Computed values

crystal  space group  system  functional  remark  result
Si(100)-(2×1), with one H on each dimer atom  -  band of the rock of CH3 bonded to C (mixed with the N-C stretch of CH3 bonded to N; the lower in wavenumber of 2 such; one mode per cell) at the reacting site after the step Si-H* + Hf(NEtMe)4 → Si-NEtMe* + HfH(NEtMe)3, 1.2 nm² cell  rev-vdW-DF2  the product may have lower forms  harmonic vibrational frequency 990 1/cm
OH-terminated α-cristobalite SiO2(101) with 4.9 single Si-OH groups per nm²  -  band of the torsion of OH bonded to Hf (one mode per cell) at the reacting site before the step Hf-O-H* + SiCl4 → Hf-O-SiCl3* + HCl (earlier: HfCl4 binds at O-H and loses Cl as HCl, then H2O replaces the grafted group's Cl with OH, releasing HCl (three times)), in-plane cell area of 1.6 nm²  DFT (PBEsol)  such values missed their lab check in r2SCAN+rVV10; less sure, as it couples to atoms that were held  harmonic vibrational frequency 419 1/cm
β-Si3N4(0001) with 6.0 NH2 and 6.0 NH per nm²  -  band of the Hf-N stretch of NH2 bonded to Hf (mixed with the rock of NH2 bonded to Hf and Si; motion of the slab's own bonds; one mode per cell) at the reacting site after the step N-HfCl3* + NH3 → N-HfCl2(NH2)* + HCl (earlier: HfCl4 binds at N-H and loses Cl as HCl), 1.5 nm² cell  r²SCAN+rVV10  such values missed their lab check in r2SCAN+rVV10; the product may have lower forms; less sure, as it couples to atoms that were held  harmonic vibrational frequency 505 1/cm
monoclinic HfO2  P2_1/c, No. 14  interstitial C atom, charge +2, C1 symmetry, local vibrational mode: the 2nd highest of 3, an asymmetric O-C-O stretch  HSE06 at r²SCAN's lattice  its lab check passed, but had no case like this  harmonic frequency 1232 1/cm